compound; symmetry; case; method; a_iso(¹⁴N) [MHz]; ¹⁴N dipolar HFCC A_dip (A∥ = A_iso + 2A_dip) [MHz]; CQ(¹⁴N) [MHz]; atomic spin population (Voronoi partitioning) [electrons]
β-Si3N4; P6_3/m; N(i), charge +2, spin 1/2, about Cs symmetry, nucleus: N with 3 Si at 1.67 to 1.74 Å, 2.57 Å from the atom with the most spin; PBEsol on HSE06 geometries; 9.38; 4.57; -1.46; 0.085